First-principles data

RPBE//rev-vdW-DF2 predicts that the SiH₂Cl₂* → SiH₂Cl* + Cl* step on a RhSi(011) surface (MnP type, b < a < c) terminated by Si and precovered with 12.6 Si atoms per nm² (surface cell area 1.58 nm²) (remark: the search may have missed a lower arrangement of the layer; the reactant is unbound in this method, so this means little) has an energy barrier for the surface reaction from the adsorbed initial state of 0.78 eV.
RPBE//rev-vdW-DF2 predicts that the reaction Rh(acac)(CO)₂* → Rh(CH₃C(O)CHC(CH₂)O)(CO)₂* + H* on Rh(111) precovered with 3.8 CO per nm² (1.57 nm² cell, acac: acetylacetonate) has an energy barrier for the surface reaction from the adsorbed initial state of 0.50 eV, an energy of the activated complex relative to the reactant in the gas phase of -0.05 eV and a transition-state destabilisation relative to the clean surface, both energies referenced to the gas (positive = less stable) of 0.20 eV.
optB88-vdW//rev-vdW-DF2 gives the reaction Ru(MeCp)2* → Ru(MeCp)* + (MeCp)* on Ru(0001) precovered with 7.5 O per nm² (1.59 nm² cell) (remark: the same calculation in rev-vdW-DF2 missed its lab check on clean surfaces' barriers; DFT didn't follow the whole path) an energy barrier for the surface reaction from the adsorbed initial state of 1.75 eV and an energy of the activated complex relative to the reactant in the gas phase of 0.33 eV.
rev-vdW-DF2 predicts that the reaction Al(N(CH3)2)2* → Al(N(CH3)2)* + N(CH3)2* on Al/Rh-terminated RhAl(110) precovered with 11.9 Al per nm² (surface cell area 1.01 nm²) (remark: this method missed its lab check on clean surfaces' barriers) has an energy barrier for the surface reaction from the adsorbed initial state of 0.77 eV, a reverse Ea relative to isolated adsorbed products of 1.07 eV and a transition-state destabilisation relative to the clean surface, both energies referenced to the gas (positive = less stable) of 0.40 eV.